Simulation summary

At the r2SCAN shifted to the HSE06 gap level, SrCl$_{2}$F$_{2}$ (No. 12) shows an energy at which direct absorption first reaches 1 per micrometre of 5.03 eV, a calculated offset of the absorption onset above the band gap of 0.53 eV, an energy at which direct absorption first reaches 10 per micrometre of 6.19 eV, a direct-transition absorption coefficient α(589 nm) of 0.00 per μm and an ideal solar conversion efficiency of a 0.5 micron thick PV cell without phonon-assisted absorption of 0.0 %.
At the r2SCAN+rVV10 shifted to the HSE06 gap level, C$_{15}$H$_{13}$Cl$_{2}$NO$_{2}$ (No. 2) shows an energy at which direct absorption first reaches 1 per micrometre of 4.07 eV, a calculated offset of the absorption onset above the band gap of 0.08 eV, an energy at which direct absorption first reaches 10 per micrometre of 4.26 eV, a direct-transition absorption coefficient α(589 nm) of 0.00 per μm and an ideal solar conversion efficiency of a 0.5 micron thick PV cell without phonon-assisted absorption of 0.0 %.